Computed values

We ran PBEsol on a (101̄0)-oriented film of KSrBi (about 10 Å thick, with Sb for the outermost Bi) and found that its WF is 3.46 eV.
We ran HSE06 on Zr₄CoPt(100) surface (space group I422) (9.7 Å film) and found that its WF is 2.78 eV.
We ran PBEsol on the (010) surface of Pb4SSeTe2 (space group C2/m) (6.6 Å film) and found that its WF is 4.36 eV.
We ran r2SCAN on Sc₅HfN₆(010) surface (space group C2/m) (9.5 Å film) and found that its WF is 2.26 eV.
When TiMnFeCo(110) surface (space group F4̄3m) (6.1 Å film) is calculated with r2SCAN (remark: doubtful), the WF is 4.58 eV.
When Ti₂InN MAX phase(101̄0) surface (13.2 Å film) is calculated with HSE06, the WF is 3.60 eV.
We ran PBEsol on WRh₃(001) surface (space group Pmmn) (4.7 Å film) and found that its WF is 5.08 eV.
When ScZnIn(101̄0) surface (space group P6̄2m) (19.7 Å film) is calculated with LDA, the WF is 3.73 eV.
When Zr₃Nb₂N₅(100) surface (space group C2/m) (13.8 Å film) is calculated with PBEsol, the WF is 4.48 eV.
We ran TASK on a (001)-oriented film of Mn₄Al₃ (about 10 Å thick ({100} on the underlying cubic axes), with In for the outermost Al) (remark: doubtful) and found that its WF is 3.86 eV.
When a (110)-oriented film of Sr₃Zn₂Sn₄ (about 9 Å thick (on the ordered crystal's own axes), with Ge for the outermost Sn) is calculated with r2SCAN, the WF is 3.04 eV.
We ran HSE06 on Nb₅Cu(110) surface (space group P4/mmm) (9.3 Å film) and found that its WF is 4.53 eV.
We ran r2SCAN on La₂CoCuO₆(112̄0) surface (space group R3̄) (5.5 Å film) and found that its WF is 5.36 eV.
When a (100)-oriented film of TaRu₂Ge (about 8 Å thick (on the ordered crystal's own axes)) is calculated with LDA, the WF is 4.78 eV.
When a (110)-oriented film of TaPt₅ (about 14 Å thick ({311} on the underlying cubic axes), with Pd for the outermost Pt) is calculated with vdW-DF-C09, the WF is 4.87 eV.
When Sc₅Ag₄Al(110) surface (space group P4/mmm) (4.8 Å film) is calculated with HSE06, the WF is 3.70 eV.
We ran PBEsol on the (100) surface of Co3Pt4Ni (space group I4/mmm) (7.5 Å film) and found that its WF is 5.27 eV.
We ran HSE06 on a neutral Hf-site vacancy (V_Hf) (8-fold site) in a sheet of Hf₃Se₂ (20-atom cell) (remark: doubtful) and found that its WF is 4.29 eV.
When Li substituting for Pt in a sheet of PtTeSe4 (12.5% Li) is calculated with vdW-DF3-opt2, the WF is 5.44 eV.
When the (101) surface of Sr2Pd (space group I4/mcm) (7.6 Å film) is calculated with HSE06 (remark: doubtful: the cell's symmetry or starting geometry may have kept it from a lower structure), the WF is 2.69 eV.
We ran PBEsol on CoNi₃Cu₂(110) surface (space group P4mm) (7.0 Å film) and found that its WF is 4.88 eV.
We ran HSE06 on the (110) surface of BaAg2Sb2 (space group P4/nmm) (4.8 Å film) and found that its WF is 3.99 eV.
We ran LDA on HfPd₄Zn₅(110) surface (space group P4/mmm) (8.7 Å film) and found that its WF is 4.59 eV.
We ran PBEsol on LaPd₄Sn₆(001) surface (space group I4̄2m) (10.0 Å film) and found that its WF is 4.43 eV.